r2SCAN meta-GGA predicts that intermetallic Y2MgFe3 (R-3m) has a ΔE_f of 0.14 eV atom⁻¹.

As measured, NaAg(NO2)2 (II, Fdd2) has a density of 3.26 g/cm³ (298 K). r2SCAN meta-GGA predicts that NaAg(NO2)2 (Cm) has a density ρ of 3.46 g/cm^3 and a signed distance to the hull of all other phases (positive above) of 148 meV atom⁻¹.

In the lab, MnTe2 (Pa-3) shows a density of 6.15 g/cm³ (from lattice constant). r²SCAN+rVV10 predicts that pyrite-type MnTe2 has a density ρ of 6.28 g/cm^3, a signed distance to the hull of all other phases (positive above) of 5 meV atom⁻¹ and an E_coh per atom of 3.23 eV atom⁻¹.

r2SCAN meta-GGA predicts that barium lutetium cadmium oxide (BaLu2CdO5) (Cmcm) has a mean atomic volume of 14.8 Å3/atom.

r2SCAN meta-GGA gives RbTaNiAs2 (I-4m2) a density ρ of 6.74 g/cm^3, a signed distance to the hull of all other phases (positive above) of -37 meV atom⁻¹ and an E_coh per atom of 4.39 eV atom⁻¹.

HSE06 hybrid DFT predicts that GeI4 (I-43m) has a calculated smallest direct band-gap energy E_g,dir of 1.96 eV.

In experiments on PbSnS2 (Pnma), the optical gap is 1.05 eV. HSE06 hybrid DFT predicts that lead tin sulfide (PbSnS2) (Cm) has a calculated E_g of 1.34 eV.

r2SCAN meta-GGA gives intermetallic Gd6Ir2Al (Immm) a density ρ of 9.55 g/cm^3, a signed distance to the hull of all other phases (positive above) of 32 meV atom⁻¹, an E_coh per atom of 5.22 eV atom⁻¹ and a density of states at the Fermi energy of 0.75 per eV per atom.

r2SCAN meta-GGA gives titanium vanadium oxide (TiVO4) (Pnc2) a density ρ of 4.54 g/cm^3, a signed distance to the hull of all other phases (positive above) of 35 meV atom⁻¹ and an E_coh per atom of 6.39 eV atom⁻¹.

r2SCAN meta-GGA predicts that intermetallic TaMnNi2 (I-4m2) has a mean atomic volume of 12.8 Å3/atom.

r²SCANh gives vanadium oxide (VO) (P63/mmc) a maximum magnetic moment on an individual atom of 2.09 μB and a J_s of 0.00 T.

r2SCAN meta-GGA predicts that intermetallic HoAlSn (Cmcm) (remark: 4f moments left out) has a magnetization M of 0.00 Bohr magnetons per atom.